Calculated properties

Q: What does PBEsol ΔSCF on r2SCAN+rVV10 geometries give for a surface Si atom (bonded to Si and 4 Ti, and to Ta of the adsorbate; 0.1 Å below the adsorbate-free surface's top heavy atom; one of 2 alike) beside reacted TaF5 (split into F4Ta (on Si and Ti) and F (on Ti)) on pristine C54 TiSi2(001) (adsorption density 0.64 nm⁻²) (remark: its lab check passed, but had no case like this; the thin slab distorts; the surface is metastable, as it has a lower form; other products may be lower)?
A: The BE(Si 2p3/2) relative to the Fermi edge with single-line experimental calibration is 99.11 eV and the Si 2p3/2 CLS relative to the substrate component is -0.05 eV.

Task: estimate the r2SCAN ΔSCF on r2SCAN+rVV10 geometries result for a Si atom (bonded to N and 3 C; Si-N 1.75 Å, Si-C 1.86 to 1.88 Å) of intact adsorbed SiMe3(NHSiMe3) on bare monoclinic HfO2(001) (coverage 0.95 per nm²) (remark: its lab check passed, but had no case like this; the surface is metastable, as it has a lower form; at best metastable, as a reacted form is lower; a bond of the surface opens).
Answer: Si 2p3/2 binding energy (referenced to the vacuum level of the adsorbate-free surface, calibrated to one measured line) 105.83 eV

Q: What does r2SCAN ΔSCF on r2SCAN+rVV10 geometries give for a surface Si atom (bonded to 3 Si, and to O of the adsorbate; 2.0 Å below the adsorbate-free surface's top heavy atom) beside reacted H2O2 (split into 2 × OH (on Si)) on hydrogen-passivated Si(110) surface with one H per outermost Si atom (adsorption density 0.80 nm⁻²) (remark: other products may be lower)?
A: The Si 2p3/2 binding energy (referenced to the vacuum level of the adsorbate-free surface, calibrated to one measured line) is 104.65 eV, the Si 2p3/2 CLS relative to the substrate component is 0.77 eV, the initial-state contribution to the Si 2p3/2 core-level shift relative to the substrate peak is 0.44 eV and the final-state relaxation term in BE(Si 2p3/2) − BE(substrate Si 2p3/2) is 0.33 eV.